Compound, Space group, Method, Result
tetragonal Ag₂LaMg₉, No. 141, r2SCAN meta-GGA, plasma energy 3.15 eV; Fermi velocity vF (rms) 4.50 ×10⁵ m/s; ρ·λ 25.2 ×10⁻¹⁶ Ω m²; minimum plasma frequency 2.82 eV; maximum plasma energy ħω_p 3.31 eV; ρλ product along the best axis 23.0 ×10⁻¹⁶ Ω m²
SrCu5Ga2, Immm, r2SCAN meta-GGA, formation enthalpy -0.10 eV/atom